First-principles data

| compound | space group | functional | result |
|---|---|---|---|
| Mn2TiSi | P4/mmm | r2SCAN | manganese 3d density of states at the Fermi energy per eV per manganese atom 0.80; titanium 3d density of states at the Fermi energy per eV per titanium atom 0.41; silicon 3p density of states at the Fermi energy per eV per silicon atom 0.12 |
| LaSnSe | P4/nmm | r2SCAN+rVV10 | lanthanum 5d density of states at the Fermi energy per eV per lanthanum atom 0.63; lanthanum 4f density of states at the Fermi energy per eV per lanthanum atom 0.079; tin 5s density of states at the Fermi energy per eV per tin atom 0.047; tin 5p density of states at the Fermi energy per eV per tin atom 0.69; selenium 4p density of states at the Fermi energy per eV per selenium atom 0.066 |
| MgAuGe | F-43m | r2SCAN | gold 5d density of states at the Fermi energy per eV per gold atom 0.093; germanium 4s density of states at the Fermi energy per eV per germanium atom 0.039; germanium 4p density of states at the Fermi energy per eV per germanium atom 0.69 |
| Y6PtAs2Te3 | C2/m | r2SCAN+rVV10 | yttrium 4d density of states at the Fermi energy per eV per yttrium atom 0.66; platinum 5d density of states at the Fermi energy per eV per platinum atom 0.090; arsenic 4s density of states at the Fermi energy per eV per arsenic atom 0.003; arsenic 4p density of states at the Fermi energy per eV per arsenic atom 0.067; tellurium 5s density of states at the Fermi energy per eV per tellurium atom 0.006; tellurium 5p density of states at the Fermi energy per eV per tellurium atom 0.090 |
| SrYAu2Ga2 | P-3m1 | r2SCAN | strontium 4d density of states at the Fermi energy per eV per strontium atom 0.41; yttrium 4d density of states at the Fermi energy per eV per yttrium atom 0.72; gold 5d density of states at the Fermi energy per eV per gold atom 0.11; gallium 4s density of states at the Fermi energy per eV per gallium atom 0.015; gallium 4p density of states at the Fermi energy per eV per gallium atom 0.62 |
| Nb2PtSn | P4/mmm | r2SCAN | niobium 4d density of states at the Fermi energy per eV per niobium atom 0.89; platinum 5d density of states at the Fermi energy per eV per platinum atom 0.42; tin 5s density of states at the Fermi energy per eV per tin atom 0.008; tin 5p density of states at the Fermi energy per eV per tin atom 0.18 |
| antiperovskite Sc3InC | - | r2SCAN | scandium 3d density of states at the Fermi energy per eV per scandium atom 0.10; indium 5s density of states at the Fermi energy per eV per indium atom 0.00; indium 5p density of states at the Fermi energy per eV per indium atom 0.018; carbon 2p density of states at the Fermi energy per eV per carbon atom 0.002 |
| C14 PrMn2 | - | r2SCAN | praseodymium 5d density of states at the Fermi energy per eV per praseodymium atom 0.75; manganese 3d density of states at the Fermi energy per eV per manganese atom 0.34 |
| Hf3ZrN | Pm-3m | r2SCAN | hafnium 5d density of states at the Fermi energy per eV per hafnium atom 0.61; zirconium 4d density of states at the Fermi energy per eV per zirconium atom 1.44; nitrogen 2p density of states at the Fermi energy per eV per nitrogen atom 0.030 |
| Sr2Ni4SnAs3 | P-4m2 | r2SCAN | strontium 4d density of states at the Fermi energy per eV per strontium atom 0.35; nickel 3d density of states at the Fermi energy per eV per nickel atom 0.75; tin 5s density of states at the Fermi energy per eV per tin atom 0.082; tin 5p density of states at the Fermi energy per eV per tin atom 0.31; arsenic 4s density of states at the Fermi energy per eV per arsenic atom 0.042; arsenic 4p density of states at the Fermi energy per eV per arsenic atom 0.42 |
| Rb4InGe3Br12 | Im-3m | r2SCAN+rVV10 | indium 5s density of states at the Fermi energy per eV per indium atom 0.64; indium 5p density of states at the Fermi energy per eV per indium atom 0.042; germanium 4s density of states at the Fermi energy per eV per germanium atom 0.021; germanium 4p density of states at the Fermi energy per eV per germanium atom 0.15; bromine 4p density of states at the Fermi energy per eV per bromine atom 0.044 |
| YPd2Ag | P4/mmm | r2SCAN | yttrium 4d density of states at the Fermi energy per eV per yttrium atom 0.26; palladium 4d density of states at the Fermi energy per eV per palladium atom 0.19; silver 4d density of states at the Fermi energy per eV per silver atom 0.069 |
| Fe2CoNi3 | Cmmm | r2SCAN | iron 3d density of states at the Fermi energy per eV per iron atom 0.48; cobalt 3d density of states at the Fermi energy per eV per cobalt atom 0.45; nickel 3d density of states at the Fermi energy per eV per nickel atom 0.33 |
| Y4MgCu | F-43m | r2SCAN | yttrium 4d density of states at the Fermi energy per eV per yttrium atom 1.14; copper 3d density of states at the Fermi energy per eV per copper atom 0.075 |
| NbNiP2 | P63/mmc | r2SCAN | niobium 4d density of states at the Fermi energy per eV per niobium atom 0.62; nickel 3d density of states at the Fermi energy per eV per nickel atom 0.42; phosphorus 3p density of states at the Fermi energy per eV per phosphorus atom 0.21 |
| TaNb5Ru6 | Cmmm | r2SCAN | tantalum 5d density of states at the Fermi energy per eV per tantalum atom 0.46; niobium 4d density of states at the Fermi energy per eV per niobium atom 0.95; ruthenium 4d density of states at the Fermi energy per eV per ruthenium atom 0.72 |
| Ti3Pt4Si4 | Immm | r2SCAN | titanium 3d density of states at the Fermi energy per eV per titanium atom 1.10; platinum 5d density of states at the Fermi energy per eV per platinum atom 0.26; silicon 3p density of states at the Fermi energy per eV per silicon atom 0.16 |
| BaCeZn2Si2 | P-3m1 | r2SCAN | barium 5d density of states at the Fermi energy per eV per barium atom 1.25; cerium 5d density of states at the Fermi energy per eV per cerium atom 1.15; cerium 4f density of states at the Fermi energy per eV per cerium atom 0.55; zinc 3d density of states at the Fermi energy per eV per zinc atom 0.010; silicon 3p density of states at the Fermi energy per eV per silicon atom 0.14 |
| Ba3Ge2Si | Pnma | r2SCAN | barium 5d density of states at the Fermi energy per eV per barium atom 0.35; germanium 4s density of states at the Fermi energy per eV per germanium atom 0.013; germanium 4p density of states at the Fermi energy per eV per germanium atom 0.44; silicon 3p density of states at the Fermi energy per eV per silicon atom 0.24 |
| La3Si4 | Cmcm | r2SCAN | lanthanum 5d density of states at the Fermi energy per eV per lanthanum atom 0.59; lanthanum 4f density of states at the Fermi energy per eV per lanthanum atom 0.049; silicon 3p density of states at the Fermi energy per eV per silicon atom 0.18 |
| Sc4SbP2 | Cmcm | r2SCAN | scandium 3d density of states at the Fermi energy per eV per scandium atom 0.90; antimony 5s density of states at the Fermi energy per eV per antimony atom 0.004; antimony 5p density of states at the Fermi energy per eV per antimony atom 0.090; phosphorus 3p density of states at the Fermi energy per eV per phosphorus atom 0.061 |
| ZrOsGe | P-62m | r2SCAN | zirconium 4d density of states at the Fermi energy per eV per zirconium atom 0.50; osmium 5d density of states at the Fermi energy per eV per osmium atom 0.55; germanium 4s density of states at the Fermi energy per eV per germanium atom 0.018; germanium 4p density of states at the Fermi energy per eV per germanium atom 0.18 |
| Hf6C5O | C2/m | r2SCAN | hafnium 5d density of states at the Fermi energy per eV per hafnium atom 0.26; carbon 2p density of states at the Fermi energy per eV per carbon atom 0.10; oxygen 2p density of states at the Fermi energy per eV per oxygen atom 0.076 |
| PtCuZnAl | F-43m | r2SCAN | platinum 5d density of states at the Fermi energy per eV per platinum atom 0.21; copper 3d density of states at the Fermi energy per eV per copper atom 0.081; zinc 3d density of states at the Fermi energy per eV per zinc atom 0.010; aluminum 3p density of states at the Fermi energy per eV per aluminum atom 0.37 |
| Pt2ZnAl | P4/mmm | r2SCAN | platinum 5d density of states at the Fermi energy per eV per platinum atom 0.18; zinc 3d density of states at the Fermi energy per eV per zinc atom 0.006; aluminum 3p density of states at the Fermi energy per eV per aluminum atom 0.22 |
| eta-carbide-type Ti4Ir2O | - | r2SCAN | titanium 3d density of states at the Fermi energy per eV per titanium atom 1.07; iridium 5d density of states at the Fermi energy per eV per iridium atom 0.50; oxygen 2p density of states at the Fermi energy per eV per oxygen atom 0.040 |
| La2Ni4GaAs3 | P-4m2 | r2SCAN | lanthanum 5d density of states at the Fermi energy per eV per lanthanum atom 0.44; lanthanum 4f density of states at the Fermi energy per eV per lanthanum atom 0.096; nickel 3d density of states at the Fermi energy per eV per nickel atom 0.56; gallium 4s density of states at the Fermi energy per eV per gallium atom 0.086; gallium 4p density of states at the Fermi energy per eV per gallium atom 0.30; arsenic 4s density of states at the Fermi energy per eV per arsenic atom 0.029 |
| Y2RhPt | Fm-3m | r2SCAN | yttrium 4d density of states at the Fermi energy per eV per yttrium atom 0.37; rhodium 4d density of states at the Fermi energy per eV per rhodium atom 0.35; platinum 5d density of states at the Fermi energy per eV per platinum atom 0.21 |
| BiCoFeO5 | Pbam | r2SCAN+U | bismuth 6s density of states at the Fermi energy per eV per bismuth atom 0.19; bismuth 6p density of states at the Fermi energy per eV per bismuth atom 0.027; cobalt 3d density of states at the Fermi energy per eV per cobalt atom 0.16; iron 3d density of states at the Fermi energy per eV per iron atom 0.096; oxygen 2p density of states at the Fermi energy per eV per oxygen atom 0.17 |
| PdSiP | C2/m | r2SCAN | palladium 4d density of states at the Fermi energy per eV per palladium atom 0.054; silicon 3p density of states at the Fermi energy per eV per silicon atom 0.048; phosphorus 3p density of states at the Fermi energy per eV per phosphorus atom 0.11 |
| Ag7Au2 | P-31m | r2SCAN | silver 4d density of states at the Fermi energy per eV per silver atom 0.038; gold 5d density of states at the Fermi energy per eV per gold atom 0.074 |
| Ni2MnTe3 | C2/m | r2SCAN | nickel 3d density of states at the Fermi energy per eV per nickel atom 0.88; manganese 3d density of states at the Fermi energy per eV per manganese atom 0.36; tellurium 5s density of states at the Fermi energy per eV per tellurium atom 0.018; tellurium 5p density of states at the Fermi energy per eV per tellurium atom 0.52 |